| crystal | case | theory | remark | clamped-film piezoelectric coefficient d33,f along the film normal [pm/V] |
|---|---|---|---|---|
| ZnO (wurtzite), Cd content 25% of cation sites | single-domain (0001) epitaxial film, +3% biaxial strain, alloy modeled by one Zn36Cd12O48 SQS | DFT (PBEsol) | the same calculation in r2SCAN+rVV10 missed its lab check; the gap is narrow, which makes responses unsure | 14.55 |